Compound	Symmetry	Case	Method	Remark	Result
CaHf2Ir2	I4/mmm	-	MACE-MPA-0 (machine-learned potential)	-	elastic stiffness constant C44 20.95 GPa; isotropic Poisson ratio (VRH) 0.380; speed of sound (longitudinal, polycrystalline) 3.569 km/s; polycrystalline transverse sound velocity 1.570 km/s; Debye temperature from elastic constants 187.7 K
tetragonal iron cobalt germanide (Fe3Co4Ge)	No. 123	-	PBEsol+DMFT	-	calculated band gap 0.00 eV
rhombohedral yttrium scandium aluminum nitride (Y2Sc2AlN5)	No. 160	under uniaxial strain of +2% in the [1-100] direction, other dimensions fixed	CAM-B3LYP+SOC	-	calculated band gap 3.96 eV
Ga4AlSb3As2	Imm2	-	HSEsol	-	calculated smallest valence-to-conduction band gap at the same k-point 0.928 eV
InAl2Sn	Fm-3m	on the lattice of InGa2Sn	LDA	doubtful	electronic DOS in a window of about ±0.2 eV centered on the Fermi energy 0.439 states/eV per atom; mean magnitude of the group velocity on the Fermi surface 12.14 10⁵ m/s
Cu2BiAlOSe3	P1	-	GW (G0W0 from HSE06)	-	calculated smallest valence-to-conduction band gap at the same k-point 1.403 eV
trigonal Hf2SnS3Se3	No. 156	(0001) biaxial strain, ε = +1.5%	LDA	-	strain energy per atom 4.060 meV atom⁻¹; half-trace of the in-plane stress tensor (compression negative) 2.099 GPa
cubic rubidium silver aluminum chloride (Rb2AgAlCl6)	No. 225	-	rSCAN	-	calculated smallest valence-to-conduction band gap at the same k-point 2.810 eV